DD-PBE0 on HSE06 geometries predicts that the C-C pair (C_O–C_O) in monoclinic hafnium(IV) oxide (charge -1, spin 1/2, on the O site with 4 Hf at a mean 2.20 Å and the O site with 3 Hf at a mean 2.08 Å, about C1 symmetry, nucleus: Hf with 5 O at 2.03 to 2.46 Å and 2 C at 2.12 to 2.17 Å, 2.17 Å from the atom with the most spin) (remark: hardly checked against measurements for such a metal; the orbital term is left out, and may be large; the isotropic part lacks core polarization) has a Hf-177 isotropic HFCC of -12.5 MHz and a dipolar ¹⁷⁷Hf hyperfine coupling constant T (A∥ = a_iso + 2T) of -0.49 MHz.